Computed values

Within PBEsol, tetragonal Ru₅Co₃PtNi (space group P4mm, tetragonal) (remark: doubtful) is found to have a net magnetic moment μ of 0.26 μB per atom.
Within PBEsol, Au3Ni4 (space group C2/m) is found to have a net magnetic moment μ of 0.22 μB per atom.